{"compound": "orthorhombic AgAuS", "space_group": "Cmcm", "method": "GGA-PBEsol", "lattice constant a [Å]": 4.461, "lattice parameter b [Å]": 7.171, "unit cell dimension c [Å]": 7.462, "volumetric mass density [g/cm^3]": 9.375, "mean NN distance [Å]": 2.387, "closest atom–atom distance [Å]": 2.371, "lab value": "AgAuS (petrovskaite): density 9.44 g/cm³ (X-ray density)"}
{"compound": "rhombohedral PbHgTe₂", "space_group": "R3m", "method": "r2SCAN+D3(BJ)", "lattice constant a [Å]": 4.566, "unit cell dimension c [Å]": 25.42, "volumetric mass density [g/cm^3]": 7.195, "mean NN distance [Å]": 2.891, "average interlayer spacing [Å]": 8.473}
{"compound": "orthorhombic PbSi₂Ge₃", "space_group": "Imm2", "system": "As dopant on a Ge site (next to 2 Pb and 2 Si), 3.7% As", "method": "GGA-PBEsol", "lattice constant a [Å]": 4.063, "lattice parameter b [Å]": 12.24, "unit cell dimension c [Å]": 5.827, "average distance from the dopant site to its 4 nearest neighbors [Å]": 2.586, "relative change in volume per atom [%]": 0.178}
{"compound": "B2 NiAl", "system": "Li dopant on an Al site, 1 in 16", "method": "GGA-PBE", "lattice constant a [Å]": 2.890, "average distance from the dopant site to its 8 nearest neighbors [Å]": 2.532, "relative change in volume per atom [%]": -0.315}
{"compound": "orthorhombic Y₄SeSTe₄", "space_group": "Imm2", "method": "r²SCAN", "lattice constant a [Å]": 4.530, "lattice parameter b [Å]": 19.60, "unit cell dimension c [Å]": 7.861}
{"compound": "TiNbRu2", "space_group": "P4/mmm", "method": "GGA-PBE", "lattice constant a [Å]": 3.091, "unit cell dimension c [Å]": 6.379, "volumetric mass density [g/cm^3]": 9.344, "mean NN distance [Å]": 2.681, "closest atom–atom distance [Å]": 2.656}
{"compound": "TiAl₂", "system": "thin film exposing the (010) face, about 12 Å thick", "method": "GGA-PBEsol", "lattice constant a [Å]": 3.905, "lattice parameter b [Å]": 3.973, "mean NN distance [Å]": 2.708, "thickness between the outermost atoms [Å]": 10.25}
{"compound": "KLaTi2O6", "space_group": "Pmm2", "system": "P substituting for O (site 4 of 4), 1 in 24", "method": "GGA-PBEsol", "lattice constant a [Å]": 3.913, "lattice parameter b [Å]": 8.089, "unit cell dimension c [Å]": 3.880, "average distance from the dopant site to its 2 nearest neighbors [Å]": 2.294, "relative change in volume per atom [%]": 4.243}
{"compound": "orthorhombic Si₅Ge₄Sn", "space_group": "Imm2", "method": "r²SCAN", "lattice constant a [Å]": 3.981, "lattice parameter b [Å]": 3.986, "unit cell dimension c [Å]": 28.31}
{"compound": "BiSbSTe2", "space_group": "Cm", "method": "PBE+D3(BJ)", "lattice constant a [Å]": 7.268, "lattice parameter b [Å]": 4.194, "unit cell dimension c [Å]": 10.03, "volumetric mass density [g/cm^3]": 6.918, "mean NN distance [Å]": 2.963, "mean interatomic distance between antimony and its 6 nearest neighbouring atoms [Å]": 2.949}
{"compound": "rhombohedral GaAlO₃", "space_group": "R-3", "method": "GGA-PBEsol", "lattice constant a [Å]": 4.886, "unit cell dimension c [Å]": 13.26, "volumetric mass density [g/cm^3]": 5.258, "mean NN distance [Å]": 1.884, "closest atom–atom distance [Å]": 1.876}
{"compound": "tetragonal HfTiN₂", "space_group": "P4/mmm", "method": "GGA-PBEsol", "lattice constant a [Å]": 3.104, "unit cell dimension c [Å]": 4.372, "volumetric mass density [g/cm^3]": 10.03, "mean NN distance [Å]": 2.186, "closest atom–atom distance [Å]": 2.186}
{"compound": "epsilon-Ag₃Sn", "system": "Zn dopant on an Ag site (site 1 of 2), 1 in 24", "method": "GGA-PBEsol", "lattice constant a [Å]": 4.740, "lattice parameter b [Å]": 5.955, "unit cell dimension c [Å]": 5.138, "average distance from the dopant site to its 12 nearest neighbors [Å]": 2.938, "relative change in volume per atom [%]": -0.142}
{"compound": "parascandolaite (KMgF₃)", "system": "Na dopant on a K site, 1 in 7", "method": "r²SCAN", "lattice constant a [Å]": 3.958, "average distance from the dopant site to its 12 nearest neighbors [Å]": 2.768, "relative change in volume per atom [%]": -1.005}
{"compound": "body-centered cubic Au", "method": "GGA-PBE", "remark": "doubtful", "lattice constant a [Å]": 3.302, "volumetric mass density [g/cm^3]": 18.17, "mean NN distance [Å]": 2.860, "lab value": "Au (Fm-3m): density 19.32 g/cm³ (cast)"}
{"compound": "Ga2Al2PAs3", "space_group": "P-4m2", "system": "Pb substituting for Ga, under +0.5% of biaxial strain in the (001) plane (on the ordered crystal's own axes), 1 in 8", "method": "GGA-PBEsol", "lattice constant a [Å]": 3.994, "unit cell dimension c [Å]": 11.33, "average distance from the dopant site to its 4 nearest neighbors [Å]": 2.725, "relative change in volume per atom [%]": 1.704}
{"compound": "NaCl-type CsH", "method": "GGA-PBEsol", "lattice constant a [Å]": 6.254, "volumetric mass density [g/cm^3]": 3.636, "mean NN distance [Å]": 3.127, "mean interatomic distance between cesium and its 6 nearest neighbouring atoms [Å]": 3.127, "lab value": "a = 6.389 Å (rock-salt), density 3.41 g/cm³ (rock salt, X-ray density)"}
{"compound": "Ti2HfCN2", "space_group": "Cm", "system": "under -1.5% of biaxial strain in the (11-20) plane", "method": "GGA-PBEsol", "lattice constant a [Å]": 5.258, "lattice parameter b [Å]": 3.110, "unit cell dimension c [Å]": 7.373}
{"compound": "monoclinic Cd₄SSe₃", "space_group": "Cm", "system": "As dopant on a Se site (site 2 of 3), 8.33% As", "method": "DFT-LDA", "lattice constant a [Å]": 15.65, "lattice parameter b [Å]": 4.162, "unit cell dimension c [Å]": 7.322, "average distance from the dopant site to its 4 nearest neighbors [Å]": 2.552, "relative change in volume per atom [%]": -0.171}
{"compound": "trigonal PbCdSe₂", "space_group": "P3m1", "method": "rev-vdW-DF2", "lattice constant a [Å]": 4.179, "unit cell dimension c [Å]": 15.07}
{"compound": "orthorhombic InB₂P₃", "space_group": "Imm2", "method": "GGA-PBEsol", "lattice constant a [Å]": 3.411, "lattice parameter b [Å]": 10.45, "unit cell dimension c [Å]": 5.085, "volumetric mass density [g/cm^3]": 4.202, "mean NN distance [Å]": 2.066, "closest atom–atom distance [Å]": 1.985}
{"compound": "tetragonal LiTi₂O₄", "space_group": "I4₁/amd", "system": "Ag dopant on a Li site, 1 in 4", "method": "GGA-PBE", "lattice constant a [Å]": 6.042, "unit cell dimension c [Å]": 8.566, "average distance from the dopant site to its 4 nearest neighbors [Å]": 2.172, "relative change in volume per atom [%]": 3.686}
{"compound": "hexagonal AgAl", "space_group": "P-6m2", "method": "DFT-LDA", "lattice constant a [Å]": 2.895, "unit cell dimension c [Å]": 4.327}
{"compound": "monoclinic GeSiN₂O", "space_group": "Cm", "method": "GGA-PBE", "lattice constant a [Å]": 5.687, "lattice parameter b [Å]": 9.199, "unit cell dimension c [Å]": 5.047, "volumetric mass density [g/cm^3]": 3.640, "mean NN distance [Å]": 1.730, "interaxial angle β in the conventional cell [deg]": 90.52}